* AgSe [C2/m]: r²SCAN length of lattice vector a 7.388 Å, unit-cell parameter b 3.813 Å, lattice constant c 6.809 Å, mass per unit volume 7.048 g/cm³, avg. NN distance rNN 2.568 Å, average distance d_avg from Se to the 3 nearest atoms 2.569 Å
* Al2InN4Sc [R3m, No. 160], +1% biaxial strain parallel to (0001): r²SCAN length of lattice vector a 3.091 Å, lattice constant c 29.96 Å, mass per unit volume 5.421 g/cm³, avg. NN distance rNN 2.150 Å, smallest first-neighbour distance of scandium 2.204 Å, longest Sc–neighbour distance in the first coordination sphere 2.219 Å